Crystal, System, Method, Remark, Quadrupole coupling C_Q of ¹⁷O [MHz], Field-gradient asymmetry η
low-density amorphous InGaZnO₄ (5.24 g/cm³), "O atom (of a hydroxyl; neighbours Zn at 2.03 Å (which has 4 O), Zn at 2.08 Å (4 O), Zn at 2.10 Å (4 O); H at 0.966 Å; 0.97 Å from the defect) at interstitial H (charge +1; as a hydroxyl; nearest metals Zn at 2.7 Å, Zn at 2.7 Å, Zn at 2.7 Å, Zn at 3.5 Å and In at 3.8 Å)", HSE06 on r²SCAN geometries, such values missed their lab check; a learned potential made the glass, -6.44, 0.20